Calculated properties

B3LYP-D4/C-PCM predicts that the first-order saddle point for OH⁻-induced cleavage of the Sc-N bond of ScCl2(H2O)-NHSc(OH)2(H2O) (ScN cluster), in water (3 further explicit waters, etchant at 1 mol/L, hydrolysis; at this point: Sc-N breaks and H transfer) has a Sc-N distance (bond to the leaving group) of 2.629 Å and a magnitude of the imaginary frequency of 1065 cm-1.
ωB97X-D3(BJ) predicts that the gas-phase protolysis Sc(Me-amd)Cp2 + N2H4 → Sc(NH2NH)Cp2 + HMe-amd (HMe-amd: N,N'-dimethylacetamidine, Me-amd: N,N'-dimethylacetamidinate) has a Sc-N distance (reacting bond in the first reactant) of 2.18 Å, a Sc-N Mayer bond order (reacting bond in the first reactant) of 1.16, a Hirshfeld charge on the Sc in the first reactant of 0.42 e, a H-N distance (reacting bond in the second reactant) of 1.02 Å and a H-N Mayer bond order (reacting bond in the second reactant) of 0.99.